C28H28CoN2O6 (P-1) was studied in r2SCAN+rVV10, where its electron m* at 12° relative to the a axis equals 2.6 m0, its electron effective mass at 20° from the c axis equals 5.2 m0 and its effective electron mass at 5° to the b* axis equals 30 m0.
Cl7TeTi3 (P3m1) was studied in r2SCAN+U+rVV10, where its band gap pressure coefficient equals -35.4 meV/GPa, its calculated hydrostatic deformation potential of the gap (dE_g/dlnV) equals 0.47 eV, its calculated derivative of the smallest direct gap with respect to ln V equals 0.38 eV, its volume dependence of the magnetic moment, ∂ln m/∂ln V equals 0.02 and its modulus of hydrostatic compression equals 13.4 GPa.
AlGe3La9S21 (R3) was studied in DFT-r2SCAN, where its m*_DOS (electrons) equals 1.7 m0, its N_c at 300 K equals 5.3e+19 cm⁻³, its splitting between the lowest and second-lowest conduction bands equals 0.07 eV, its m_h* equals 2.0 m0, its valence-band density-of-states effective mass equals 2.0 m0 and its valence band effective density of states N_v at 300 K equals 7e+19 cm⁻³.
Within DFT-r2SCAN, MoMn3Ni12 (P4/mmm) is found to have a largest spin magnetic moment in an atom-centered sphere of 3.64 μB.
AgF5LiPd (C2/c) was studied in DFT-r2SCAN, where its effective mass of electrons equals 11.00 m0.
V5MoSi2 (P-4m2) was studied in DFT-r2SCAN, where its heat of formation equals -0.51 eV atom⁻¹.
Within DFT-r2SCAN, Ni9Sb2Zr (P4/mmm) is found to have an interband ε_2 at 0.5 eV of 33, an interband ε_2 at 0.75 eV of 59, an interband ε_2 at 1 eV of 44, an interband ε_2 at 1.25 eV of 43, an interband ε_2 at 1.5 eV of 42 and an interband ε_2 at 2 eV of 20.
Within DFT-r2SCAN, Ca2O2SbSe2 (C2/m) is found to have a real dielectric function ε_1(633 nm) of 9.2 and an imaginary part of the dielectric constant at a wavelength of 633 nm of 2.0.
Within DFT-r2SCAN, CdCsO3Sc (Cmcm) is found to have a number of 2p electrons per oxygen atom in filled states of 5.2 and a VBM-referenced center of mass of the occupied O 2p partial DOS of -1.50 eV.
Within r2SCAN+rVV10, As2Se (P-3m1) is found to have a compression modulus of 40 GPa.
Within DFT-r2SCAN, Ba2Pd (Pnnm) is found to have a mean atomic volume of 45.0 Å3/atom.
Within r2SCAN+U, CoO4Sr2 (C2/m) is found to have a spin polarization of the current of 100 %.
Within r2SCAN+rVV10, Tl3Ce2BiS6 (C2/m) is found to have a nearest-neighbour Bi–S distance of 2.84 angstrom, a nearest-neighbour Ce–S distance of 2.86 angstrom and a nearest-neighbour Tl–S distance of 3.22 angstrom.
BeCrLa3S7 (P63) was studied in DFT-r2SCAN, where its compression modulus equals 59 GPa.
Ge2O8PaPu (I-4m2) was studied in DFT-r2SCAN, where its m_h* (ab plane) equals 40 m0 and its hole eff. mass (c direction) equals 28 m0.
IrSc2 (Pnma) was studied in DFT-r2SCAN, where its mean Bader effective charge Q_B of Sc equals 1.48 e and its mean Bader effective charge Q_B of Ir equals -2.96 e.